First-principles data

Q: What does GGA-PBEsol give for rhombohedral Au2AgCuIn in R3m, #160 (remark: without LO-TO splitting)?
A: The highest Γ-point phonon frequency is 199 cm^-1.

Q: What does GGA-PBEsol give for cubic TiNbVIr in F-43m, #216 (remark: without LO-TO splitting)?
A: The highest Γ-point phonon frequency is 278 cm^-1.

Task: estimate the GGA-PBEsol result for tetragonal VCoPtPd in I-4m2, #119 (remark: doubtful; without LO-TO splitting).
Answer: highest Γ-point phonon frequency 223 cm^-1

Task: estimate the GGA-PBEsol result for ScNiCu in I4mm (remark: without LO-TO splitting).
Answer: highest Γ-point phonon frequency 266 cm^-1

Q: What does PET-OMat-S+D3(BJ) (machine-learned potential) give for tetragonal KAg2PSe4 in I-42m, #121 (remark: without LO-TO splitting)?
A: The highest Γ-point phonon frequency is 399 cm^-1.

Task: estimate the GGA-PBEsol result for orthorhombic Ga3Al2P4Sb in Imm2, #44 (remark: without LO-TO splitting).
Answer: highest Γ-point phonon frequency 437 cm^-1

Q: What does MACE-MPA-0 (machine-learned potential) give for rhombohedral Cu5Al2 in R-3m, #166 (remark: without LO-TO splitting)?
A: The highest Γ-point phonon frequency is 298 cm^-1.

Task: estimate the GGA-PBEsol result for tetragonal Ag3Cu in P4/nmm, #129 (remark: without LO-TO splitting).
Answer: highest Γ-point phonon frequency 219 cm^-1

Q: What does PET-OMAD-S (machine-learned potential) give for tetragonal Cs2GeCl4Br2 in I4/mmm, #139 (remark: without LO-TO splitting)?
A: The highest Γ-point phonon frequency is 289 cm^-1.

Q: What does MACE-MPA-0 (machine-learned potential) give for tetragonal Sc4Ge2O in I4/mmm, #139 (remark: without LO-TO splitting)?
A: The highest Γ-point phonon frequency is 517 cm^-1.

Task: estimate the PET-OMat-S (machine-learned potential) result for orthorhombic TiV6Mo5 in Cmmm, #65 (remark: without LO-TO splitting).
Answer: highest Γ-point phonon frequency 286 cm^-1

Task: estimate the PET-OMat-S (machine-learned potential) result for hexagonal MgPt2Ga in P63/mmc, #194 (remark: without LO-TO splitting).
Answer: highest Γ-point phonon frequency 248 cm^-1

Task: estimate the vdW-DF result for tetragonal La4Y4Sc in I4/mmm, #139 (remark: without LO-TO splitting).
Answer: highest Γ-point phonon frequency 139 cm^-1

Task: estimate the PET-MAD-S 1.6 (machine-learned potential) result for orthorhombic Ag3InSn2 in Cmcm, #63 (remark: without LO-TO splitting).
Answer: highest Γ-point phonon frequency 178 cm^-1

Q: What does GGA-PBEsol give for rhombohedral Mg4Ag3Ge in R-3m, #166 (remark: without LO-TO splitting)?
A: The highest Γ-point phonon frequency is 241 cm^-1.

Q: What does SevenNet-0 (machine-learned potential) give for ScRhAu2 in I4/mmm (remark: doubtful: it relaxed to a cell whose proportions differ from the given one's by over 8%; without LO-TO splitting)?
A: The highest Γ-point phonon frequency is 187 cm^-1.

Q: What does PET-MAD-S 1.6 (machine-learned potential) give for orthorhombic InGaBSb3 in Imm2, #44 (remark: without LO-TO splitting)?
A: The highest Γ-point phonon frequency is 497 cm^-1.

Q: What does GGA-PBEsol give for HfMnIrRh in F-43m (remark: without LO-TO splitting)?
A: The highest Γ-point phonon frequency is 207 cm^-1.

Q: What does PET-OMat-S (machine-learned potential) give for Pt5Zn2Al in Pbam (remark: without LO-TO splitting)?
A: The highest Γ-point phonon frequency is 323 cm^-1.

Task: estimate the GGA-PBEsol result for orthorhombic Y2Co2Zn in Immm, #71 (remark: without LO-TO splitting).
Answer: highest Γ-point phonon frequency 224 cm^-1

Task: estimate the PET-OMAD-S (machine-learned potential) result for monoclinic MgAg5Ga6 in C2/m, #12 (remark: without LO-TO splitting).
Answer: highest Γ-point phonon frequency 247 cm^-1

Q: What does Stillinger-Weber (force field) give for monoclinic HgZn4S2Te3 in Cm, #8 (remark: without LO-TO splitting)?
A: The highest Γ-point phonon frequency is 425 cm^-1.

Task: estimate the SevenNet-l3i5 (machine-learned potential) result for trigonal LiTl2GaF6 in P-3m1, #164 (remark: without LO-TO splitting).
Answer: highest Γ-point phonon frequency 530 cm^-1

Task: estimate the PET-OMat-S (machine-learned potential) result for Hf4GeC2P in P-6m2 (remark: without LO-TO splitting).
Answer: highest Γ-point phonon frequency 539 cm^-1